Simulation summary

Q: What does SevenNet-0 (machine-learned potential) give for Ta6WSi [Pm-3] (remark: without LO-TO splitting)?
A: The highest zone-center phonon is 231 cm-1.

Task: estimate the PET-OMAD-S (machine-learned potential) result for orthorhombic ZnCuPt₂ [Cmmm, no. 65] (remark: without LO-TO splitting).
Answer: highest zone-center phonon 226 cm-1

Q: What does MACE-MPA-0 (machine-learned potential) give for YMn2Al2 [I4/mmm] (remark: not the ground state; without LO-TO splitting)?
A: The highest zone-center phonon is 336 cm-1.

Task: estimate the SevenNet-l3i5+D3(BJ) (machine-learned potential) result for orthorhombic Rb₃SbO₄ [Imm2, no. 44] (remark: without LO-TO splitting).
Answer: highest zone-center phonon 729 cm-1

Task: estimate the PET-OMAD-S (machine-learned potential) result for tetragonal AlAg₈ [I4/mmm, no. 139] (remark: without LO-TO splitting).
Answer: highest zone-center phonon 198 cm-1

Task: estimate the PBEsol result for tetragonal In₄AuPd [P4/mmm, no. 123] (remark: without LO-TO splitting).
Answer: highest zone-center phonon 166 cm-1

Q: What does MACE-MPA-0 (machine-learned potential) give for rhombohedral NiRh₃ [R3̄m, no. 166] (remark: without LO-TO splitting)?
A: The highest zone-center phonon is 248 cm-1.

Task: estimate the PBEsol result for tetragonal ZnPd₄Sr₂Ge₃ [P4̄m2, no. 115] (remark: without LO-TO splitting).
Answer: highest zone-center phonon 209 cm-1

Task: estimate the PBEsol result for tetragonal AgTa₄ [I4/m, no. 87] (remark: without LO-TO splitting).
Answer: highest zone-center phonon 175 cm-1

Task: estimate the PET-MAD-S 1.6+D3(BJ) (machine-learned potential) result for orthorhombic Au₂KAs [Cmcm, no. 63] (remark: without LO-TO splitting).
Answer: highest zone-center phonon 280 cm-1

Task: estimate the PBEsol result for TaCu5 [C2/m] (remark: without LO-TO splitting).
Answer: highest zone-center phonon 245 cm-1

Q: What does PET-OMAD-S (machine-learned potential) give for cubic Pt₇Si [Fm3̄m, no. 225] (remark: without LO-TO splitting)?
A: The highest zone-center phonon is 209 cm-1.

Task: estimate the r2SCAN result for hexagonal GaNi₂La [P6₃/mmc, no. 194] (remark: without LO-TO splitting).
Answer: highest zone-center phonon 243 cm-1

Task: estimate the PET-OMAD-S (machine-learned potential) result for VTa8 [I4/mmm] (remark: without LO-TO splitting).
Answer: highest zone-center phonon 185 cm-1

Q: What does r2SCAN+D3(BJ) give for trigonal In₂SeS [P3̄m1, no. 164] (remark: without LO-TO splitting)?
A: The highest zone-center phonon is 282 cm-1.

Q: What does PET-OMat-S (machine-learned potential) give for Fe7Si [I4/mmm] (remark: without LO-TO splitting)?
A: The highest zone-center phonon is 338 cm-1.